- Rh4Zn2AlSn (P4/mmm), (100) surface plane, terminated by Rh2ZnAl over Rh2ZnSn: DFT-r2SCAN E_vac − EF 4.73 eV
- Heusler Ni2HfAl (Fm-3m), (100) surface, ending in 2 Ni over HfAl: DFT-r2SCAN E_vac − EF 4.51 eV
- IrPt3Si4 (Pm), (100) surface plane, terminated by Si over IrPt, Si and Si: DFT-r2SCAN E_vac − EF 5.14 eV
- Pd3Se (Cmcm), (001) surface plane, terminated by half a plane of Pd over Pd2Se: DFT-r2SCAN E_vac − EF 4.72 eV
- β-TiFeH (Pmma), (101) surface plane, terminated by half a plane of H over Fe: DFT-r2SCAN E_vac − EF 3.99 eV
- BaGdO2 (R-3m), (01-12) surface plane, terminated by half a plane of BaGd over O: DFT-r2SCAN E_vac − EF 2.67 eV
- TiMo5Si2 (P-4m2), (100) surface plane, terminated by Mo over Mo2Si: DFT-r2SCAN E_vac − EF 3.98 eV
- B2 ZrPd, (100) surface plane, terminated by Pd over Zr: DFT-r2SCAN E_vac − EF 4.47 eV
- Ti5TaO12 (C2/m), (11-1) surface plane, terminated by 3 O over Ti2Ta: DFT-r2SCAN E_vac − EF 4.90 eV
- FeCo3 (P4/mmm), (001) surface, ending in Co over Fe: DFT-r2SCAN E_vac − EF 4.48 eV
- Nb5Mn3 (P4/mmm), (110) surface plane, terminated by Nb5Mn3 over Nb5Mn3: DFT-r2SCAN E_vac − EF 4.32 eV
- Sc3Ni2RhSn3 (P-62m), (10-10) surface plane, terminated by Sn over Ni: DFT-r2SCAN E_vac − EF 4.51 eV
- face-centered cubic Pd, (110) surface plane, terminated by half a plane of Pd over Pd: DFT-r2SCAN E_vac − EF 4.86 eV; vs measured: work function 5.2 eV (single crystal, (110) face, photoemission)
- MoGe2 (Pnma), (102) surface, ending in Ge over Ge and Ge: DFT-r2SCAN E_vac − EF 4.47 eV
- Zr8Pd3Zn (P4/mmm), (100) surface plane, terminated by Zr4PdZn over Zr4Pd2: DFT-r2SCAN E_vac − EF 3.52 eV
- Sc6SeS5 (C2/m), (10-1) surface plane, terminated by Sc6SeS5 over Sc6SeS5: DFT-r2SCAN E_vac − EF 2.72 eV